Calculated properties

We ran PBEsol with a finer k-mesh on r2SCAN+rVV10 geometries on a shorted capacitor of polar (Pca21) Hf0.5Zr0.5O2 (111) between Rh(111) electrodes (6 cation planes thick, ordered alloy, fcc Rh strained to fit the film, abrupt single-domain model, polarization counted from cubic fluorite, polarized from bottom to top, with one O vacancy just under cation plane 3 from the bottom (by its place in the cubic fluorite), on a site that is threefold in the bulk, one per 45 Å², neutral cell) (remark: not checked against measurements; includes a local reversal of the film's polarization; the defect may be spread over several sites; includes a change in the film far from the defect; includes a slide or shear of the stack; includes the electrode's rearranging) and found that its energy of vacancy formation (uncorrected, O₂ reservoir at 0 K) is 4.29 eV.